Calculated properties

crystal & symmetry & theory & volume [Å³ per atom] \\
\hline
ordered LaLuS$_2$Te$_{0.5}$Se$_{0.5}$ & C2, monoclinic & DFT (PBEsol) & 29.7 \\